SrCa3Al3Si5 in Pmm2
functional: r2SCAN
shear modulus μ: 42 GPa
tensile modulus: 103 GPa

PtZrO4 in Cmmm
functional: r2SCAN
shear modulus μ: 87 GPa
tensile modulus: 233 GPa

Hf5Ge3N in P63/mcm
functional: r2SCAN
shear modulus μ: 105 GPa
tensile modulus: 261 GPa

V2SiO4 in Pmma
functional: r2SCAN+U
shear modulus μ: 80 GPa
tensile modulus: 206 GPa

BeHfSiO5 in P1
functional: r2SCAN
shear modulus μ: 42 GPa
tensile modulus: 106 GPa

Th2As3S in Pmma
functional: r2SCAN+rVV10
shear modulus μ: 58 GPa
tensile modulus: 147 GPa

γ-Be2(BO3)F
functional: r2SCAN
shear modulus μ: 56 GPa
tensile modulus: 147 GPa

Mg3BeS4 in R3m
functional: r2SCAN
shear modulus μ: 41 GPa
tensile modulus: 103 GPa